Compound  Space group  Functional  Result  measured
SrSiO3  Pm-3m  HSE06 hybrid DFT  calculated minimum direct band gap 5.51 eV; calculated electronic band gap E_g with SOC included 4.82 eV  -
Ac2Ti2O7  Cmc21  r2SCAN meta-GGA  calculated minimum direct band gap 3.33 eV  -
rhombohedral HgTiO₃  R3c  HSE06 hybrid DFT  calculated minimum direct band gap 2.79 eV  -
orthorhombic Hf(CN₂)₂  Fddd  HSE06 hybrid DFT  calculated minimum direct band gap 3.86 eV  -
orthorhombic FeOF  Pmn2₁  r2SCAN+U  calculated minimum direct band gap 2.88 eV  -
cubic Li₃Bi₃Te₂O₁₂  Ia3̄d  HSE06 hybrid DFT  calculated minimum direct band gap 4.46 eV  -
rhombohedral TlNbO₃  R3m  HSE06 hybrid DFT  calculated minimum direct band gap 2.25 eV  -
orthorhombic SrFe₂O₄  Pca2₁  HSE06 hybrid DFT  calculated minimum direct band gap 4.38 eV; calculated electronic band gap E_g with SOC included 4.33 eV  -
galena (PbS)  -  HSE06 hybrid DFT  calculated minimum direct band gap 0.85 eV; calculated electronic band gap E_g with SOC included 0.35 eV; density ρ 7.49 g/cm3; energy above the convex hull of competing phases -327 meV/atom  smallest direct gap = 0.41 eV (rocksalt, 300 K, direct), band gap = 0.4 eV (298 K), density = 7.5 g/cm³ (cubic)
hexagonal Na₂MgSn  P6₃/mmc  r2SCAN+rVV10  calculated minimum direct band gap 0.51 eV  -
orthorhombic CaPbSnTe₃  Imm2  HSE06 hybrid DFT  calculated minimum direct band gap 1.36 eV  -
orthorhombic GaTa₃N₆  Cmc2₁  r2SCANh  calculated minimum direct band gap 2.10 eV; calculated electronic band gap E_g with SOC included 1.89 eV; density ρ 10.91 g/cm3; energy above the convex hull of competing phases 159 meV/atom  -